Calculated properties

## Rb2PrGdO4 (space group P-3m1)
r²SCAN results
density-of-states mass of conduction electrons: 1.7 m0
electron effective density of states (Nc) at 300 K: 5.6e+19 cm⁻³
E(next same-spin CB) − E(lowest CB): 0.02 eV
hole effective mass mp*: 7.0 m0
mdh*: 8.2 m0
effective density of states in the valence band at 300 K: 5.9e+20 cm⁻³

## Mg2FeO4 (space group Cmmm)
r2SCAN+U results
band gap pressure coefficient: 10.7 meV/GPa
calculated V(dE_g/dV): -1.42 eV
calculated change in the smallest direct energy gap per unit volumetric strain: -1.37 eV
volume scaling exponent of the magnetic moment: 0.43
B: 133 GPa

## zincblende cuprous bromide
r2SCAN shifted to the HSE06 gap results
linear absorption coefficient (direct transitions, 589 nm): 0.00 per μm
theoretical maximum power conversion efficiency of a 0.5 μm thick solar cell from direct absorption: 18.0 %

## Ag2Ga2Bi (space group I4/mmm)
r²SCAN results
free-carrier plasma frequency: 7.55 eV
Fermi velocity vF (rms): 10.8 ×10⁵ m/s
λ × ρ0: 9.93 ×10⁻¹⁶ Ω m²
smallest principal plasma frequency: 5.82 eV
largest principal value of ωp: 8.28 eV
resistivity–mean free path product along the best axis: 8.55 ×10⁻¹⁶ Ω m²